Calculated properties

Q: What does PET-MAD-S 1.6 (machine-learned potential) give for the lutetium tantalum sulfide LuTaS₄ (C2/c, #15) (remark: without LO-TO splitting)?
A: The highest phonon wavenumber at q = 0 (without LO–TO splitting) is 443 cm-1.

Q: What does HSE06 give for ordered PbHg₀.₅Zn₀.₅Te₂ (Pmm2, #25) (remark: without LO-TO splitting)?
A: The highest phonon wavenumber at q = 0 (without LO–TO splitting) is 148 cm-1.